[harmonic transition-state theory on r2SCAN+rVV10//rev-vdW-DF2] splitting of surface-bound Ta(NH2)(HI)I2 into surface-bound Ta(NH2)I2 and HI on the nitrogen-terminated (10-11) face of the epsilon phase of TaN (remark: the same calculation in rev-vdW-DF2 missed its lab check on barriers; the saddle is mainly another motion than the bond's breaking; further bonds break past the saddle): log10 of the forward rate constant in s⁻¹ at 200 °C = 12.1, log10 of the forward rate constant in s⁻¹ at 300 °C = 12.2, log10 of the forward rate constant in s⁻¹ at 400 °C = 12.3, log10 of the backward rate constant in site⁻¹ s⁻¹ at 300 °C and unit coverages = 6.3
[harmonic transition-state theory on RPBE//rev-vdW-DF2] RhO(chd)* → RhO* + chd* on the Rh(111) surface, chd: 1,3-cyclohexadiene (remark: DFT didn't follow the whole path): log10 of the forward rate constant in s⁻¹ at 200 °C = -0.9, log10 of the forward rate constant in s⁻¹ at 300 °C = 1.3, log10 of the forward rate constant in s⁻¹ at 400 °C = 2.8, log10 of the backward rate constant in site⁻¹ s⁻¹ at 300 °C and unit coverages = 7.9
[harmonic transition-state theory on RPBE//rev-vdW-DF2] *W(CH3) → *W + *CH3 on W(110): log10 of the forward rate constant in s⁻¹ at 200 °C = 4.7, log10 of the forward rate constant in s⁻¹ at 300 °C = 5.8, log10 of the forward rate constant in s⁻¹ at 400 °C = 6.6, log10 of the backward rate constant in site⁻¹ s⁻¹ at 300 °C and unit coverages = 7.3
[harmonic transition-state theory on r2SCAN+rVV10//rev-vdW-DF2] surface step H2O* + I* → HI* + OH* on the Ni/Si-terminated (111) face of NiSi (remark: the same calculation in rev-vdW-DF2 missed its lab check on barriers): log10 of the forward rate coefficient in s⁻¹ per surface site at 200 °C, for unit coverages of the reactants = 5.9, log10 of the forward rate coefficient in s⁻¹ per surface site at 300 °C, for unit coverages of the reactants = 7.0, log10 of the forward rate coefficient in s⁻¹ per surface site at 400 °C, for unit coverages of the reactants = 7.8, log10 of the backward rate constant in site⁻¹ s⁻¹ at 300 °C and unit coverages = 10.6
[harmonic transition-state theory on optB88-vdW//rev-vdW-DF2] reaction Ni(iPr-dad)* → Ni* + iPr-dad* on Ni-terminated δ-Ni2Si(100) (axes b < a < c), iPr-dad: 1,4-diisopropyl-1,4-diazabutadiene (remark: the same calculation in rev-vdW-DF2 missed its lab check on barriers; an earlier saddle may be higher): log10 of the forward rate constant in s⁻¹ at 200 °C = 9.1, log10 of the forward rate constant in s⁻¹ at 300 °C = 9.8, log10 of the forward rate constant in s⁻¹ at 400 °C = 10.3, log10 of the backward rate constant in site⁻¹ s⁻¹ at 300 °C and unit coverages = 10.6
[harmonic transition-state theory on r2SCAN+rVV10//rev-vdW-DF2] the reaction (EtCp)* → cyclo[C(CHCH3)CHCHCHCH]* + H* on Co(0001) (remark: the same calculation in rev-vdW-DF2 missed its lab check on barriers): log10 of the forward rate constant in s⁻¹ at 200 °C = 8.4, log10 of the forward rate constant in s⁻¹ at 300 °C = 9.2, log10 of the forward rate constant in s⁻¹ at 400 °C = 9.7, log10 of the backward rate constant in site⁻¹ s⁻¹ at 300 °C and unit coverages = 7.7
[harmonic transition-state theory on optB88-vdW//rev-vdW-DF2] reaction AlH2(Cp)* → AlH2* + (Cp)* on Al-terminated Al3Ta(110) (remark: the same calculation in rev-vdW-DF2 missed its lab check on barriers): log10 of the forward rate constant in s⁻¹ at 200 °C = 4.0, log10 of the forward rate constant in s⁻¹ at 300 °C = 5.6, log10 of the forward rate constant in s⁻¹ at 400 °C = 6.8, log10 of the backward rate constant in site⁻¹ s⁻¹ at 300 °C and unit coverages = 10.4, log10 of the reactive sticking coefficient at 300 °C = 0.0
[harmonic transition-state theory on r2SCAN+rVV10//rev-vdW-DF2] decomposition of chemisorbed OH into hydrogen and oxygen adatoms on Mo(110) pre-covered with 8.0 oxygen atoms per nm², 1.12 nm² cell (remark: the same calculation in rev-vdW-DF2 missed its lab check on clean surfaces' barriers; the layer rearranges into a higher form than its reference, and a lower one may exist): log10 of the forward rate constant in s⁻¹ at 200 °C = 1.5, log10 of the forward rate constant in s⁻¹ at 300 °C = 3.5, log10 of the forward rate constant in s⁻¹ at 400 °C = 5.0, log10 of the backward rate constant in site⁻¹ s⁻¹ at 300 °C and unit coverages = -2.8
[harmonic transition-state theory on optB88-vdW//rev-vdW-DF2] SiH(CH3)2(ads) → Si(CH3)2(ads) + H(ads) on the Ir(111) surface (remark: the same calculation in rev-vdW-DF2 missed its lab check on barriers; no saddle was found on the path): log10 of the forward rate constant in s⁻¹ at 200 °C = 13.0, log10 of the forward rate constant in s⁻¹ at 300 °C = 13.1, log10 of the forward rate constant in s⁻¹ at 400 °C = 13.1, log10 of the backward rate constant in site⁻¹ s⁻¹ at 300 °C and unit coverages = 4.0
[harmonic transition-state theory on RPBE//rev-vdW-DF2] the reaction CNH2* → NH2* + C* on Al/Sc-terminated Al3Sc(111): log10 of the forward rate constant in s⁻¹ at 200 °C = 0.4, log10 of the forward rate constant in s⁻¹ at 300 °C = 2.7, log10 of the forward rate constant in s⁻¹ at 400 °C = 4.4
[harmonic transition-state theory on optB88-vdW//rev-vdW-DF2] SiCl3F* -> SiCl2F* + Cl* on PtSi(011) with Si termination, in the b < a < c setting (remark: the same calculation in rev-vdW-DF2 missed its lab check on barriers): log10 of the forward rate constant in s⁻¹ at 200 °C = 7.6, log10 of the forward rate constant in s⁻¹ at 300 °C = 8.4, log10 of the forward rate constant in s⁻¹ at 400 °C = 9.0, log10 of the backward rate constant in site⁻¹ s⁻¹ at 300 °C and unit coverages = -3.1, log10 of the reactive sticking coefficient at 300 °C = -3.7
[harmonic transition-state theory on RPBE//rev-vdW-DF2] reaction Al(CH3CH(CH2)CH3)(Cp)* → Al(CH3CH(CH2)CH3)* + (Cp)* on Al-terminated RuAl(100): log10 of the forward rate constant in s⁻¹ at 200 °C = 8.9, log10 of the forward rate constant in s⁻¹ at 300 °C = 9.8, log10 of the forward rate constant in s⁻¹ at 400 °C = 10.5, log10 of the backward rate constant in site⁻¹ s⁻¹ at 300 °C and unit coverages = 8.7
[harmonic transition-state theory on rev-vdW-DF2] dissociation of adsorbed SiCl4 into adsorbed SiCl3 and Cl on O-covered, Si-terminated tetragonal MoSi2(112) (12.1 O nm⁻²), 1.24 nm² cell (remark: this method missed its lab check on clean surfaces' barriers; the surface itself rearranges; the layer has a lower arrangement that the search missed; may include a further rebuilding of the surface): log10 of the forward rate constant in s⁻¹ at 200 °C = -1.4, log10 of the forward rate constant in s⁻¹ at 300 °C = 1.1, log10 of the forward rate constant in s⁻¹ at 400 °C = 2.9
[harmonic transition-state theory on RPBE//rev-vdW-DF2] reaction Al(hfac)(CH3)* → Al(hfac)* + CH3* on Cu(111), hfac: hexafluoroacetylacetonate: log10 of the forward rate constant in s⁻¹ at 200 °C = 4.8, log10 of the forward rate constant in s⁻¹ at 300 °C = 6.1, log10 of the forward rate constant in s⁻¹ at 400 °C = 7.0, log10 of the backward rate constant in site⁻¹ s⁻¹ at 300 °C and unit coverages = 10.0
[harmonic transition-state theory on optB88-vdW//rev-vdW-DF2] CH2CO(ads) → CH2C(ads) + O(ads) on the Ru(10-11) surface (remark: the same calculation in rev-vdW-DF2 missed its lab check on barriers): log10 of the forward rate constant in s⁻¹ at 200 °C = 5.1, log10 of the forward rate constant in s⁻¹ at 300 °C = 6.6, log10 of the forward rate constant in s⁻¹ at 400 °C = 7.6, log10 of the backward rate constant in site⁻¹ s⁻¹ at 300 °C and unit coverages = -1.2, log10 of the reactive sticking coefficient at 300 °C = 0.0
[harmonic transition-state theory on r2SCAN+rVV10//rev-vdW-DF2] reaction cyclo[C(CCH3)CCHCHCH]* → cyclo[CCCHCHCH]* + CH3C* on Si-terminated CoSi2(111) (remark: the same calculation in rev-vdW-DF2 missed its lab check on barriers): log10 of the forward rate constant in s⁻¹ at 200 °C = -0.5, log10 of the forward rate constant in s⁻¹ at 300 °C = 1.9, log10 of the forward rate constant in s⁻¹ at 400 °C = 3.7, log10 of the backward rate constant in site⁻¹ s⁻¹ at 300 °C and unit coverages = 7.4
[harmonic transition-state theory on rev-vdW-DF2] the reaction CH2CHC* → CHCHC* + H* on Al-terminated θ-CuAl2(001) (remark: this method missed its lab check on barriers): log10 of the forward rate constant in s⁻¹ at 200 °C = -0.2, log10 of the forward rate constant in s⁻¹ at 300 °C = 2.1, log10 of the forward rate constant in s⁻¹ at 400 °C = 3.8, log10 of the backward rate constant in site⁻¹ s⁻¹ at 300 °C and unit coverages = 5.7
[harmonic transition-state theory on r2SCAN+rVV10//rev-vdW-DF2] formation of Al(CH3CH(CH3)O)Cl* and Cl* from Al(CH3CH(CH3)O)Cl2* on the Al-terminated (110) facet of γ-phase TiAl (remark: the same calculation in rev-vdW-DF2 missed its lab check on barriers; the slab's lower magnetic state isn't used): log10 of the forward rate constant in s⁻¹ at 200 °C = 9.2, log10 of the forward rate constant in s⁻¹ at 300 °C = 9.9, log10 of the forward rate constant in s⁻¹ at 400 °C = 10.3, log10 of the backward rate constant in site⁻¹ s⁻¹ at 300 °C and unit coverages = 12.3, log10 of the reactive sticking coefficient at 300 °C = 0.0
[harmonic transition-state theory on r2SCAN+rVV10//rev-vdW-DF2] Pt(CH2CHCH2)(ads) → Pt(CH2CHCH)(ads) + H(ads) on the Pt(111) surface (remark: the same calculation in rev-vdW-DF2 missed its lab check on barriers; the barrier may be too low, as DFT didn't follow the whole path): log10 of the forward rate constant in s⁻¹ at 200 °C = 7.1, log10 of the forward rate constant in s⁻¹ at 300 °C = 8.1, log10 of the forward rate constant in s⁻¹ at 400 °C = 8.8, log10 of the backward rate constant in site⁻¹ s⁻¹ at 300 °C and unit coverages = 7.8
[harmonic transition-state theory on rev-vdW-DF2] surface step SiN(CH3)2* + H* → HN(CH3)2* + Si* over Si-terminated Mo3Si(110) (remark: this method missed its lab check on barriers): log10 of the forward rate coefficient in s⁻¹ per surface site at 200 °C, for unit coverages of the reactants = 1.8, log10 of the forward rate coefficient in s⁻¹ per surface site at 300 °C, for unit coverages of the reactants = 3.9, log10 of the forward rate coefficient in s⁻¹ per surface site at 400 °C, for unit coverages of the reactants = 5.3, log10 of the backward rate constant in site⁻¹ s⁻¹ at 300 °C and unit coverages = 1.8
[harmonic transition-state theory on RPBE//rev-vdW-DF2] CH3NC* + O* → CH2NC* + OH* on Ni(111): log10 of the forward rate coefficient in s⁻¹ per surface site at 200 °C, for unit coverages of the reactants = -1.3, log10 of the forward rate coefficient in s⁻¹ per surface site at 300 °C, for unit coverages of the reactants = 0.9, log10 of the forward rate coefficient in s⁻¹ per surface site at 400 °C, for unit coverages of the reactants = 2.5, log10 of the backward rate constant in site⁻¹ s⁻¹ at 300 °C and unit coverages = 7.3
[harmonic transition-state theory on RPBE//rev-vdW-DF2] β-Mo2N(001) surface reaction H2O(ad) + Cl(ad) → HCl(ad) + OH(ad) (Mo/N termination) (remark: a lower minimum lies just before the saddle): log10 of the forward rate coefficient in s⁻¹ per surface site at 200 °C, for unit coverages of the reactants = 0.3, log10 of the forward rate coefficient in s⁻¹ per surface site at 300 °C, for unit coverages of the reactants = 2.7, log10 of the forward rate coefficient in s⁻¹ per surface site at 400 °C, for unit coverages of the reactants = 4.3
[harmonic transition-state theory on r2SCAN+rVV10//rev-vdW-DF2] bond-breaking step that turns adsorbed CH3CH2CHC into adsorbed CH3CHCHC plus hydrogen adatom on Al/Rh-terminated RhAl(110) (remark: the same calculation in rev-vdW-DF2 missed its lab check on barriers): log10 of the forward rate constant in s⁻¹ at 200 °C = 5.2, log10 of the forward rate constant in s⁻¹ at 300 °C = 6.4, log10 of the forward rate constant in s⁻¹ at 400 °C = 7.4, log10 of the backward rate constant in site⁻¹ s⁻¹ at 300 °C and unit coverages = 6.5
[harmonic transition-state theory on r2SCAN+rVV10//rev-vdW-DF2] surface step Ti(NH2)I2* + H* → Ti(NH2)I* + HI* on the N/Ti-terminated (100) face of TiN (remark: the same calculation in rev-vdW-DF2 missed its lab check on barriers; only an estimate, as no saddle converged): log10 of the forward rate coefficient in s⁻¹ per surface site at 200 °C, for unit coverages of the reactants = -8.9, log10 of the forward rate coefficient in s⁻¹ per surface site at 300 °C, for unit coverages of the reactants = -4.8, log10 of the forward rate coefficient in s⁻¹ per surface site at 400 °C, for unit coverages of the reactants = -1.9, log10 of the backward rate constant in site⁻¹ s⁻¹ at 300 °C and unit coverages = 13.1